First-principles data

According to HSE06@PBE, Sn4S7Se (R3m) has a computed largest spacing between adjacent energy levels near the Fermi level of 1.708 eV and a computed energy gap between occupied and unoccupied states of 1.708 eV. At the PET-OMAD-S (machine-learned potential) level, NbTaC (P3m1) shows a minimum optical phonon frequency ω_min at the Γ point (imaginary modes negative) of 138.8 cm⁻¹.